Simulation summary

LAK on r2SCAN geometries gives an O atom (neighbours Zn at 1.88 Å (which has 4 O), In at 2.18 Å (6 O), In at 2.18 Å (6 O), In at 2.27 Å (6 O); 2.42 Å from the defect) with the most spin in its sphere at interstitial H (charge 0; as H on metal; nearest metals Zn at 1.7 Å, In at 1.8 Å, Zn at 2.7 Å, Ga at 3.3 Å and In at 3.4 Å) in amorphous In-Ga-Zn oxide (In:Ga:Zn = 1:1:2) (remark: a learned potential made the glass; the structure isn't a minimum in HSE06; this form is never the stable one in HSE06) a net s spin on the atom (in its PAW sphere) of 0.004 electrons and a net p spin on the atom (in its PAW sphere) of 0.192 electrons.